Computed values

Calculations on CsMnF4 [P4/mbm] with r2SCAN+U yield a density of 4.29 g/cm³ and an energy above competing phases of 6 meV/atom. With DFT-r2SCAN, we obtain for RhBe [Pm-3m] a density of 8.80 g/cm³, a cohesive energy of 5.25 eV/atom and a states at Fermi level of 0.62 per eV per atom. As measured, it has a density of 9.036 g/cm³ (X-ray density). With DFT-r2SCAN, we obtain for B₃BeMn₄ [Pm, no. 6] a volume of 8.7 Å³ per atom. Calculations on AlLi₅Zn₂ [R-3m, no. 166] with DFT-PBE yield a net moment of 0.00 μB per atom. Calculations on Ti3Se2S2Cl4 [P2] with HSEsol yield a volume of 23.2 Å³ per atom. With r2SCAN+rVV10, we obtain for C₆Na₂O [P-3m1, no. 164] (remark: the magnetic order is undecided) a largest atomic moment of 0.09 μB, a magnetisation of 0.01 T, a size of the spin polarisation at Fermi level of 84 % and a lead of parallel spins over the best other order of 3.6 meV per magnetic atom. With r2SCAN+rVV10, we obtain for HfSe₄Th [P2/c, no. 13] a theoretical least direct gap of 1.79 eV. With DFT-HSE06, we obtain for OPmSbZn [P4/nmm, no. 129] (remark: 4f levels left out) a theoretical least direct gap of 0.85 eV.